Mo3HfS5Te3 in P3m1 by r²SCAN+D3(BJ) => ρ 6.617 g/cm^3, average nearest-neighbor distance 2.527 Å, a 3.344 Å, c-axis length 26.16 Å, average of the 3 shortest interatomic distances from the Hf site 2.464 Å
ZrTi2C in C2/m by DFT-r2SCAN => ρ 5.276 g/cm^3, average nearest-neighbor distance 2.335 Å, a 5.249 Å, unit-cell parameter b 3.113 Å, c-axis length 7.793 Å, conventional-cell β 100.4 °
MoWSe2Te2 in P3m1 by r²SCAN+rVV10 => ρ 8.308 g/cm^3, average nearest-neighbor distance 2.600 Å, a 3.419 Å, c-axis length 13.68 Å, average of the 6 shortest interatomic distances from the Mo site 2.626 Å
TiZrN2 in P-6m2 by DFT-PBEsol => ρ 6.562 g/cm^3, average nearest-neighbor distance 2.176 Å, a 3.048 Å, c-axis length 5.255 Å, average of the 6 shortest interatomic distances from the Ti site 2.156 Å
Mo2RuNb in Imm2 by DFT-r2SCAN => ρ 10.21 g/cm^3, average nearest-neighbor distance 2.681 Å, a 3.144 Å, unit-cell parameter b 4.517 Å, c-axis length 8.837 Å, average of the 8 shortest interatomic distances from the Ru site 2.751 Å
CdKRbS2 in I-4m2 by DFT-HSE06 => ρ 3.178 g/cm^3, average nearest-neighbor distance 3.021 Å, a 4.678 Å, c-axis length 14.38 Å, average of the 4 shortest interatomic distances from the K site 2.803 Å
Au3Ag2Ca in R3m by DFT-r2SCAN => ρ 11.82 g/cm^3, average nearest-neighbor distance 2.908 Å, a 5.513 Å, c-axis length 13.55 Å, avg. distance from Au to its 6 NNs 2.759 Å, avg. distance from Ag to its 6 NNs 2.998 Å
CaBaTe2 in P6_3/mmc by DFT-r2SCAN => ρ 4.747 g/cm^3, average nearest-neighbor distance 3.299 Å, a 4.687 Å, c-axis length 15.91 Å, average of the 6 shortest interatomic distances from the Te site 3.363 Å
Ni2LaZnAs2 in P-3m1 by DFT-r2SCAN => ρ 7.764 g/cm^3, average nearest-neighbor distance 2.559 Å, a 4.077 Å, c-axis length 7.006 Å, average of the 12 shortest interatomic distances from the Zn site 2.679 Å
Cu4Zr2Si3Ge in Amm2 by DFT-r2SCAN => ρ 6.782 g/cm^3, average nearest-neighbor distance 2.430 Å, a 5.326 Å, unit-cell parameter b 5.324 Å, c-axis length 10.25 Å, avg. distance from Si to its 5 NNs 2.328 Å
rock-salt scandium monoselenide in Fm-3m, +0.75% biaxial strain in the (110) plane by DFT-r2SCAN => ρ 5.010 g/cm^3, average nearest-neighbor distance 2.733 Å, minimum first-shell distance around Se 2.733 Å, distance from selenium to the furthest atom in its first coordination sphere 2.751 Å, strain perpendicular to the (110) plane -0.580 %
Cd6SnS3Te4 in Imm2 by DFT-PBEsol => ρ 6.582 g/cm^3, average nearest-neighbor distance 2.709 Å, a 5.573 Å, unit-cell parameter b 29.64 Å, c-axis length 4.275 Å
K2Mg2SbBi in P4mm by DFT-r2SCAN => ρ 3.868 g/cm^3, average nearest-neighbor distance 3.179 Å, a 4.856 Å, c-axis length 8.332 Å, average of the 13 shortest interatomic distances from the K site 3.883 Å
WMoOF8 in Cm by r²SCAN+rVV10 => ρ 4.540 g/cm^3, average nearest-neighbor distance 1.855 Å, unit-cell parameter b 8.709 Å, c-axis length 6.544 Å, avg. distance from W to its 6 NNs 1.879 Å, avg. distance from Mo to its 6 NNs 1.970 Å
Ca5Te3SSe in Cm by DFT-HSE06 => ρ 3.944 g/cm^3, average nearest-neighbor distance 3.010 Å, a 14.51 Å, unit-cell parameter b 4.334 Å, c-axis length 10.68 Å, conventional-cell β 119.5 °
ZnC2N2S2 in C2/m by rVV10 => ρ 2.490 g/cm^3, average nearest-neighbor distance 1.423 Å, a 10.52 Å, unit-cell parameter b 3.897 Å, c-axis length 6.032 Å, conventional-cell β 101.8 °
Lu2Ba3Se6 in I4/mmm by DFT-r2SCAN => ρ 5.639 g/cm^3, average nearest-neighbor distance 2.814 Å, a 5.290 Å, c-axis length 26.00 Å, average first-shell bond length around the Se site 2.683 Å
AuPt2Ti3 in P4/mmm by DFT-r2SCAN => ρ 12.58 g/cm^3, average nearest-neighbor distance 2.701 Å, a 3.419 Å, c-axis length 8.252 Å, average first-shell bond length around the Ti site 2.919 Å
Mg2TeS in Cm by rVV10 => ρ 3.109 g/cm^3, average nearest-neighbor distance 2.554 Å, avg. distance from Te to its 4 NNs 2.837 Å, avg. distance from S to its 4 NNs 2.532 Å
CuPSe in Pnma by DFT-r2SCAN => ρ 4.965 g/cm^3, average nearest-neighbor distance 2.224 Å, a 11.52 Å, unit-cell parameter b 3.722 Å, c-axis length 5.415 Å, average of the 4 shortest interatomic distances from the Se site 2.374 Å
SnRuHf in F-43m by DFT-r2SCAN => ρ 10.51 g/cm^3, average nearest-neighbor distance 2.734 Å, a 6.314 Å, average of the 8 shortest interatomic distances from the Ru site 2.734 Å
VLiNaKTe4 in I-4 by DFT-r2SCAN => ρ 3.783 g/cm^3, average nearest-neighbor distance 2.774 Å, a 7.800 Å, c-axis length 9.097 Å, average of the 3 shortest interatomic distances from the Te site 2.817 Å
SnFeLa2 in R3m by DFT-r2SCAN (remark: not the ground state) => ρ 6.923 g/cm^3, average nearest-neighbor distance 2.989 Å, a 4.735 Å, c-axis length 16.76 Å, average of the 3 shortest interatomic distances from the Fe site 2.735 Å
ZnErAsO in R-3m by DFT-PBEsol => ρ 7.898 g/cm^3, average nearest-neighbor distance 2.322 Å, a 3.882 Å, c-axis length 31.27 Å, average of the 4 shortest interatomic distances from the Er site 2.273 Å
LuAcS3 in Cmcm by DFT-HSE06 => ρ 6.676 g/cm^3, average nearest-neighbor distance 2.724 Å, a 4.003 Å, unit-cell parameter b 12.80 Å, c-axis length 9.671 Å, average of the 2 shortest interatomic distances from the S site 2.691 Å
Zn2Pb2MgS5 in R3m by DFT-PBEsol => ρ 6.125 g/cm^3, average nearest-neighbor distance 2.636 Å, a 3.787 Å, c-axis length 47.79 Å, average of the 6 shortest interatomic distances from the Zn site 2.561 Å
GaScCu2S4 in I-4 by DFT-r2SCAN => ρ 3.894 g/cm^3, average nearest-neighbor distance 2.317 Å, a 5.358 Å, c-axis length 10.99 Å, average of the 4 shortest interatomic distances from the Sc site 2.454 Å
Au2YSi2 in I4/mmm by DFT-r2SCAN => ρ 9.741 g/cm^3, average nearest-neighbor distance 2.576 Å, a 4.248 Å, c-axis length 10.18 Å, average of the 16 shortest interatomic distances from the Y site 3.265 Å; vs observed: a = 4.23, c = 10.18 Å (ThCr2Si2 type, X-ray powder diffraction)
Pt4I5Br3 in P1 by DFT-r2SCAN => ρ 6.962 g/cm^3, average nearest-neighbor distance 2.523 Å, a 6.612 Å, unit-cell parameter b 6.896 Å, c-axis length 8.875 Å, avg. distance from I to its 2 NNs 2.611 Å
KGeNO in Pmmn by DFT-r2SCAN => ρ 4.742 g/cm^3, average nearest-neighbor distance 2.065 Å, a 2.910 Å, unit-cell parameter b 4.633 Å, c-axis length 7.362 Å, average of the 6 shortest interatomic distances from the K site 2.681 Å
Ga2Cu3ScO6 in P-3m1 by DFT-r2SCAN => ρ 5.669 g/cm^3, average nearest-neighbor distance 1.887 Å, a 3.049 Å, c-axis length 17.14 Å, average of the 6 shortest interatomic distances from the Ga site 2.014 Å
InMo4GeC2 in P-6m2 by DFT-r2SCAN => ρ 8.843 g/cm^3, average nearest-neighbor distance 2.295 Å, a 3.139 Å, c-axis length 13.10 Å, average of the 12 shortest interatomic distances from the In site 3.064 Å